DFT results

With PBEsol, we obtain for CaZr2Ru2 (I4/mmm) a N(E) within ~0.2 eV of EF of 0.649 states/eV per atom, a Voigt–Reuss–Hill shear modulus of 20.69 GPa, an isotropic Young's modulus in the Voigt–Reuss–Hill (VRH) scheme of 58.43 GPa, a single-crystal elastic constant C11 of 135.5 GPa, a single-crystal elastic constant C12 of 104.1 GPa and a single-crystal elastic constant C13 of 87.30 GPa.